Computed values

triclinic vanadium(IV) oxide (VO2) (P1) by r2SCAN+U → effective density of states in the valence band at 300 K 3.5e+20 cm^-3, splitting between the top valence band and the next same-spin band 0.03 eV, ΔE to VB top of opposite spin 1.77 eV
RbVP2O7 (P21/c) by r2SCAN+U → effective density of states in the valence band at 300 K 1.2e+21 cm^-3, splitting between the top valence band and the next same-spin band 0.00 eV, ΔE to VB top of opposite spin 1.73 eV
monoclinic MnLiF4 (P21/c) by r2SCAN+U → effective density of states in the valence band at 300 K 8e+19 cm^-3, splitting between the top valence band and the next same-spin band 0.88 eV, ΔE to VB top of opposite spin 2.08 eV
monoclinic NbPuSr2O6 (C2/m) by r²SCAN → effective density of states in the valence band at 300 K 4.7e+20 cm^-3, splitting between the top valence band and the next same-spin band 0.04 eV